At the DFT-LDA level, Ca substituting for Cu in Cu2ZnSiS4 [Pmn21] (1 in 8) (remark: doubtful: it includes the strain energy of another functional's geometry) shows a substitution energy of -0.65 eV.
According to r²SCAN+D4, a substitutional arsenic impurity at the selenium site (As_{Se}) (site 2 of 3) in Ba2Se3S [P1, triclinic] (1 in every 18 substituted) (remark: doubtful: it includes the strain energy of another functional's geometry) has a substitution energy of 1.33 eV.
At the r²SCAN level, a substitutional vanadium impurity at the titanium site in Ti2NbHf2C5 [R-3m, rhombohedral] (1 in every 8 substituted) shows a substitution energy of 1.28 eV.
At the DFT-LDA level, a substitutional zinc impurity at the lithium site (Zn_{Li}) in Ag3LiBr4 [I-42m, tetragonal] (1 in every 4 substituted) (remark: doubtful: it includes the strain energy of another functional's geometry) shows a substitution energy of 3.26 eV.
According to r²SCAN, a substitutional titanium impurity at the tantalum site (Ti_{Ta}) in AlCoIrTa [P4mm, tetragonal] (1 in every 8 substituted) has a substitution energy of -0.30 eV.
According to GGA-PBEsol, a substitutional gold impurity at the palladium site (Au_{Pd}) (4-fold site) in Pd3MgCa2As4 [P-4m2, tetragonal] (1 in every 12 substituted) has a substitution energy of 0.47 eV.
At the mBEEF level, a substitutional bismuth impurity at the tin site (Bi_{Sn}) in Sn2PdZr6 [P31m, trigonal] (1 in every 6 substituted) (remark: doubtful: it includes the strain energy of another functional's geometry) shows a substitution energy of 0.21 eV.
According to HSE, a substitutional iron impurity at the manganese site (Fe_{Mn}) (site 2 of 2) in GaMn6Ge [P-6m2, hexagonal] (1 in every 18 substituted) (remark: doubtful: it includes the strain energy of another functional's geometry) has a substitution energy of -2.20 eV.
At the TM level, Nb substituting for Ti in TiWSi [Pnma] (1 in 8) (remark: doubtful: it includes the strain energy of another functional's geometry) shows a substitution energy of 0.36 eV.
At the BEEF-vdW level, a substitutional silicon impurity at the phosphorus site (Si_{P}) (site 5 of 5) in Al3Ga5P5As3 [Pm, monoclinic] (1 in every 10 substituted) (remark: doubtful: it includes the strain energy of another functional's geometry) shows a substitution energy of 1.30 eV.
According to r²SCAN+SOC, Ir substituting for Ru in Nb6MoRu [I4/mmm] (1 in 4) has a substitution energy of -0.64 eV.
According to vdW-DF-cx, a substitutional germanium impurity at the indium site (Ge_{In}) in B2 InRh (1 in every 16 substituted) (remark: doubtful: it includes the strain energy of another functional's geometry) has a substitution energy of 0.37 eV.